{"compound": "NbV2SiC4", "space_group": "P3m1", "method": "MACE-MPA-0 (machine-learned potential)", "softest optical mode frequency at q = 0 (negative if unstable) [cm-1]": 73.70}
{"compound": "Ga3AlP2Sb2", "space_group": "R3m", "system": "at the lattice parameters of Ga3AlAs2Sb2", "method": "PBEsol", "softest optical mode frequency at q = 0 (negative if unstable) [cm-1]": 42.13}
{"compound": "GaB2N2P", "space_group": "I-4m2", "system": "+2.4% biaxial strain in the (001) plane, other dimensions held", "method": "PET-OMat-S (machine-learned potential)", "softest optical mode frequency at q = 0 (negative if unstable) [cm-1]": 191.3}
{"compound": "Ir4Ni", "space_group": "R-3m", "system": "-2% biaxial strain in the (0001) plane", "method": "r2SCAN", "softest optical mode frequency at q = 0 (negative if unstable) [cm-1]": 68.24}